unimolecular decomposition of GeHI₂(g) to GeI₂(g) and H(g)
functional: PBE0-D3(BJ)//ωB97X-D3(BJ)
remark: not checked against measurements
D_0: 1.48 eV

aluminum at the Σ11 (332)[11̄0] symmetric tilt boundary of body-centered cubic Mo, area per solute atom of 0.93 nm²
functional: RPBE
remark: the same calculation in r2SCAN missed its lab check
segregation energy at the preferred site with respect to the substitutional position in bulk Mo (negative = exothermic): -0.12 eV